[r²SCAN] zinc-blende GaAs [F-43m], vacancy of As next to interstitial H, net spin 1 μB at charge -1 and 0 μB at charge -2 (remark: one charge is never the lowest (negative U); the same atoms are lower as another defect; one vibration describes it poorly; such barriers missed their lab check, and real ones can be far lower): height of the crossing point above the initial-state minimum in the configuration coordinate diagram, electron capture at q = -1 = 0.18 eV
[r²SCAN] 4H-SiC [P63mc], Cl on C's site next to interstitial F, on the hexagonal site of C, net spin 1 μB at charge +1 and 0 μB at charge 0 (remark: depends on the cell's size; such barriers missed their lab check, and real ones can be far lower): height of the crossing point above the initial-state minimum in the configuration coordinate diagram, electron capture at q = +1 = 0.13 eV, Marcus barrier height for electron trapping at the defect with charge +1 = 0.04 eV
[DD-r²SCAN] monoclinic ZrO2 [P21/c], Ti on Zr's site, net spin 1 μB at charge -1 and 2 μB at charge -2 (remark: from an extrapolated curve; such barriers missed their lab check, and real ones can be far lower): height of the crossing point above the initial-state minimum in the configuration coordinate diagram, electron capture at q = -1 = 0.02 eV, Marcus barrier height for electron trapping at the defect with charge -1 = 0.03 eV
[HSE06] bixbyite In2O3 [Ia-3], Rh on In's site, on the In site with 6 O neighbours at a mean 2.18 Å, net spin 1 μB at charge +1 and 0 μB at charge 0 (remark: such barriers missed their lab check, and real ones can be far lower): height of the crossing point above the initial-state minimum in the configuration coordinate diagram, electron capture at q = +1 = 0.10 eV, Marcus barrier height for electron trapping at the defect with charge +1 = 0.11 eV